Computed values

AlP (F-43m) with O on 3.12% of the P sites (7.6×10²⁰ cm⁻³), periodic array of neutral dopants, at the undoped r2SCAN lattice, site symmetry 3m, no spin-orbit coupling by TASK on r²SCAN geometries (remark: not checked against measurements) => O character at the bottom of the conduction band 1.2 %, conduction band edge spin splitting (minority minus majority) -0.061 eV